A Si_C center in 4H-SiC (P63mc) (k configuration on the C sublattice, M(q = +1) = 1 μ_B, M(q = 0) = 0 μ_B) was studied in r²SCAN (remark: such values missed their lab check), where its lattice relaxation energy in charge state +1, starting from the relaxed structure of charge state 0 equals 0.19 eV, its Huang–Rhys factor S for relaxation in charge state +1 from the geometry of charge state 0 equals 2.5, its effective mode energy in charge state +1, one-dimensional +1/0 configuration coordinate equals 59 meV, its lattice relaxation energy in charge state 0, starting from the relaxed structure of charge state +1 equals 0.27 eV, its Huang–Rhys factor S for relaxation in charge state 0 from the geometry of charge state +1 equals 3.3 and its effective mode energy in charge state 0, one-dimensional +1/0 configuration coordinate equals 71 meV.
Ge on N's site in wurtzite AlN (P63mc) (net spin 0 μB at charge +5 and 1 μB at charge +4) was studied in HISS (remark: one charge is never the lowest (negative U); an unsure charge correction; such values missed their lab check), where its lattice relaxation energy in charge state +5, starting from the relaxed structure of charge state +4 equals 1.96 eV and its lattice relaxation energy in charge state +4, starting from the relaxed structure of charge state +5 equals 1.69 eV.
Within HISS, the Pt_Si–H_i pair in c-Si (total spin moment of 0 μB in the +1 charge state and 1 μB in the 0 charge state) (remark: such values missed their lab check) is found to have a lattice relaxation energy in charge state +1, starting from the relaxed structure of charge state 0 of 0.19 eV and a lattice relaxation energy in charge state 0, starting from the relaxed structure of charge state +1 of 0.22 eV.
Within HSE, W on Hf's site in monoclinic HfO2 (P21/c) (net spin 2 μB at charge 0 and 3 μB at charge -1) (remark: from an extrapolated curve; such values missed their lab check) is found to have a lattice relaxation energy in charge state -1, starting from the relaxed structure of charge state 0 of 1.38 eV and a Huang–Rhys factor S for relaxation in charge state -1 from the geometry of charge state 0 of 47.
Within DD-r²SCAN, interstitial W in wurtzite GaN (P63mc) (net spin 1 μB at charge +3 and 2 μB at charge +2, in a metastable form at charge +2) (remark: such values missed their lab check) is found to have a lattice relaxation energy in charge state +3, starting from the relaxed structure of charge state +2 of 0.77 eV, a Huang–Rhys factor S for relaxation in charge state +3 from the geometry of charge state +2 of 36, an effective mode energy in charge state +3, one-dimensional +3/+2 configuration coordinate of 18 meV, a lattice relaxation energy in charge state +2, starting from the relaxed structure of charge state +3 of 0.62 eV, a Huang–Rhys factor S for relaxation in charge state +2 from the geometry of charge state +3 of 31 and an effective mode energy in charge state +2, one-dimensional +3/+2 configuration coordinate of 16 meV.
Within DD-r²SCAN, the Hf_Si–H_i pair in quartz (SiO2) (P3221) (total spin moment of 0 μB in the +1 charge state and 1 μB in the 0 charge state) (remark: one charge is never the lowest (negative U); such values missed their lab check) is found to have a lattice relaxation energy in charge state +1, starting from the relaxed structure of charge state 0 of 1.89 eV, a Huang–Rhys factor S for relaxation in charge state +1 from the geometry of charge state 0 of 67, an effective mode energy in charge state +1, one-dimensional +1/0 configuration coordinate of 24 meV, a lattice relaxation energy in charge state 0, starting from the relaxed structure of charge state +1 of 1.69 eV, a Huang–Rhys factor S for relaxation in charge state 0 from the geometry of charge state +1 of 56 and an effective mode energy in charge state 0, one-dimensional +1/0 configuration coordinate of 25 meV.
Within HISS, a Hf_Al center in corundum (Al2O3) (total spin moment of 0 μB in the -1 charge state and 1 μB in the -2 charge state) (remark: such values missed their lab check) is found to have a lattice relaxation energy in charge state -1, starting from the relaxed structure of charge state -2 of 1.50 eV, a Huang–Rhys factor S for relaxation in charge state -1 from the geometry of charge state -2 of 29, an effective mode energy in charge state -1, one-dimensional -1/-2 configuration coordinate of 44 meV, a lattice relaxation energy in charge state -2, starting from the relaxed structure of charge state -1 of 1.15 eV, a Huang–Rhys factor S for relaxation in charge state -2 from the geometry of charge state -1 of 23 and an effective mode energy in charge state -2, one-dimensional -1/-2 configuration coordinate of 38 meV.
Within DD-r²SCAN, Se on O's site in InGaZnO4 (P2/m) (with its cations ordered, on the O site with 1 Ga + 3 In neighbours at a mean 2.15 Å, net spin 0 μB at charge +6 and 1 μB at charge +5, in a metastable form at charge +6) (remark: it has rearranged away from the named sites; the same atoms are lower as another defect; a lower electronic state was found; one charge is never the lowest (negative U); an unsure charge correction; from an extrapolated curve; such values missed their lab check) is found to have a lattice relaxation energy in charge state +5, starting from the relaxed structure of charge state +6 of 2.50 eV.
Within HSE, an Al_Si center in zircon-type HfSiO4 (total spin moment of 2 μB in the +1 charge state and 1 μB in the 0 charge state) (remark: the same atoms are lower as another defect; from an extrapolated curve; such values missed their lab check) is found to have a lattice relaxation energy in charge state +1, starting from the relaxed structure of charge state 0 of 0.93 eV and a Huang–Rhys factor S for relaxation in charge state +1 from the geometry of charge state 0 of 26.
The V_O–H_i pair in beta-Ga2O3 (C2/m) (O site type: 4 × Ga at mean 2.01 Å, spin polarization 0 μB at q = +3 and 1 μB at q = +2, metastable minimum used for q = +2) was studied in HISS (remark: one charge is never the lowest (negative U); the pair isn't bound at some charges; from an extrapolated curve; such values missed their lab check), where its lattice relaxation energy in charge state +2, starting from the relaxed structure of charge state +3 equals 1.04 eV and its Huang–Rhys factor S for relaxation in charge state +2 from the geometry of charge state +3 equals 22.
A Rh_Zr center in monoclinic ZrO2 (P21/c) (total spin moment of 2 μB in the +1 charge state and 1 μB in the 0 charge state) was studied in HISS (remark: such values missed their lab check), where its lattice relaxation energy in charge state +1, starting from the relaxed structure of charge state 0 equals 0.90 eV, its Huang–Rhys factor S for relaxation in charge state +1 from the geometry of charge state 0 equals 21, its effective mode energy in charge state +1, one-dimensional +1/0 configuration coordinate equals 35 meV, its lattice relaxation energy in charge state 0, starting from the relaxed structure of charge state +1 equals 1.02 eV, its Huang–Rhys factor S for relaxation in charge state 0 from the geometry of charge state +1 equals 24 and its effective mode energy in charge state 0, one-dimensional +1/0 configuration coordinate equals 37 meV.
Within HISS, the Ge_C–V_C pair in diamond (C) (total spin moment of 2 μB in the 0 charge state and 1 μB in the -1 charge state) (remark: such values missed their lab check) is found to have a lattice relaxation energy in charge state 0, starting from the relaxed structure of charge state -1 of 0.09 eV, a Huang–Rhys factor S for relaxation in charge state 0 from the geometry of charge state -1 of 3.1, an effective mode energy in charge state 0, one-dimensional 0/-1 configuration coordinate of 30 meV, a lattice relaxation energy in charge state -1, starting from the relaxed structure of charge state 0 of 0.20 eV, a Huang–Rhys factor S for relaxation in charge state -1 from the geometry of charge state 0 of 4.9 and an effective mode energy in charge state -1, one-dimensional 0/-1 configuration coordinate of 41 meV.
Within DD-r²SCAN, Ga on P's site in zinc-blende InP (F-43m) (net spin 3 μB at charge +1 and 2 μB at charge 0) (remark: the same atoms are lower as another defect; the spin is unsure; such values missed their lab check) is found to have a lattice relaxation energy in charge state +1, starting from the relaxed structure of charge state 0 of 0.25 eV, a Huang–Rhys factor S for relaxation in charge state +1 from the geometry of charge state 0 of 18, an effective mode energy in charge state +1, one-dimensional +1/0 configuration coordinate of 13 meV, a lattice relaxation energy in charge state 0, starting from the relaxed structure of charge state +1 of 0.30 eV, a Huang–Rhys factor S for relaxation in charge state 0 from the geometry of charge state +1 of 18 and an effective mode energy in charge state 0, one-dimensional +1/0 configuration coordinate of 16 meV.
A C_i center in zinc-blende Si0.5Ge0.5 (ordered alloy, total magnetic moment 1 μB for q = +1 and 0 μB for q = 0) was studied in DD-r²SCAN (remark: such values missed their lab check), where its lattice relaxation energy in charge state +1, starting from the relaxed structure of charge state 0 equals 0.10 eV, its Huang–Rhys factor S for relaxation in charge state +1 from the geometry of charge state 0 equals 4.0, its effective mode energy in charge state +1, one-dimensional +1/0 configuration coordinate equals 26 meV, its lattice relaxation energy in charge state 0, starting from the relaxed structure of charge state +1 equals 0.11 eV, its Huang–Rhys factor S for relaxation in charge state 0 from the geometry of charge state +1 equals 3.9 and its effective mode energy in charge state 0, one-dimensional +1/0 configuration coordinate equals 28 meV.
Within HSE, a Ni_Ga center in cubic GaAs (total spin moment of 2 μB in the -1 charge state and 1 μB in the -2 charge state) (remark: such values missed their lab check) is found to have a lattice relaxation energy in charge state -1, starting from the relaxed structure of charge state -2 of 0.14 eV, a Huang–Rhys factor S for relaxation in charge state -1 from the geometry of charge state -2 of 9.5, an effective mode energy in charge state -1, one-dimensional -1/-2 configuration coordinate of 14 meV, a lattice relaxation energy in charge state -2, starting from the relaxed structure of charge state -1 of 0.13 eV, a Huang–Rhys factor S for relaxation in charge state -2 from the geometry of charge state -1 of 8.9 and an effective mode energy in charge state -2, one-dimensional -1/-2 configuration coordinate of 13 meV.
Within HISS, a Ta_Si center in β-Si3N4 (total spin moment of 1 μB in the 0 charge state and 0 μB in the -1 charge state) (remark: the spin is unsure; a lower electronic state was found; such values missed their lab check) is found to have a lattice relaxation energy in charge state 0, starting from the relaxed structure of charge state -1 of 1.28 eV, a Huang–Rhys factor S for relaxation in charge state 0 from the geometry of charge state -1 of 30, an effective mode energy in charge state 0, one-dimensional 0/-1 configuration coordinate of 38 meV, a lattice relaxation energy in charge state -1, starting from the relaxed structure of charge state 0 of 0.99 eV, a Huang–Rhys factor S for relaxation in charge state -1 from the geometry of charge state 0 of 24 and an effective mode energy in charge state -1, one-dimensional 0/-1 configuration coordinate of 35 meV.